Calculated properties

1. bare RuAl(110) surface, ordered monolayer of C6H6O (R-OH → RO* + ½ H2, R = phenyl): rev-vdW-DF2 (remark: not checked against measurements; r2SCAN+rVV10's magnetism here may be an artefact; a small difference, which magnifies errors; at one density or more, a ring has leant over, and binds through its carbons) reaction energy per additional molecule as coverage goes from 3.19 to 3.99 nm⁻² (negative if favourable) -0.6 eV
2. Ga2O3 in the amorphous phase, O atom (bonded to 3 Ga; 2.56 Å from the defect) (the lower in shift of 2 such) at an O vacancy holding one H (charge +1; as H on metal; the missing O was bonded to 3 Ga; nearest metals Ga at 1.7 Å, Ga at 2.1 Å, Ga at 2.3 Å, Ga at 3.3 Å and Ga at 3.3 Å): DFT-r2SCAN (remark: not checked against measurements; a learned potential made the glass; without the cell's charged background, about 0.2 eV higher per unit of positive charge; with the core hole its sign may differ) O 1s binding energy shift in the initial-state approximation, relative to the O mean in the pristine film -0.19 eV, initial-state O 1s core-level binding energy shift relative to the same atom in the defect-free structure -0.04 eV
3. (10-14) CoCl2 with one additional CoCl2 unit, reaction Co(PEt3)2* + 2 Cl* → CoCl2(PEt3)2(g) at the added Co atom (originally bonded to 4 Cl), 1.49 nm² supercell: rev-vdW-DF2//r2SCAN+rVV10 (remark: not checked against measurements; another spin state is close in energy) energy change on desorption of the etch product 1.67 eV
4. zincblende SiGe in No. 216, interstitial Cr atom (Cr_i), an ordered alloy, charge +1, spin 5/2, about Td symmetry, nucleus: Ge with 4 Si at 2.39 to 2.40 Å, 4.9 Å from the atom with the most spin, mean of 4 alike: DFT-HSE06 (remark: the isotropic part lacks core polarization) ⁷³Ge Fermi contact hyperfine interaction -1.98 MHz, anisotropic ⁷³Ge hyperfine coupling constant b (A∥ = a + 2b) -0.07 MHz